Simulation summary

MnFeNi₂ [Imm2, No. 44] (+0.5% biaxial strain in the (100) plane) was studied in PET-OMat-S (machine-learned potential), where its average volume per atom equals 11.1 Å³ per atom.

Li₂TaSbO₆ [R3, No. 146] (at 9 GPa) was studied in DFT (PBE), where its average volume per atom equals 10.1 Å³ per atom.